Y3Si5 (space group Fdd2, orthorhombic), (031) surface plane, Si termination above 2 Si and, on the other side, 2 Si termination above 3 Y; DFT (r2SCAN); surface energy γ̄ (mean of top and bottom surfaces) 1.06 J/m^2; mean direction-averaged surface stress (tensile positive) 1.0 N/m
MgMnV(PO4)2F2 (space group P-1, triclinic), (01-1) surface plane, O termination above Mg and F and, on the other side, O termination above F; DFT (r2SCAN); surface energy γ̄ (mean of top and bottom surfaces) 0.77 J/m^2; mean direction-averaged surface stress (tensile positive) 0.6 N/m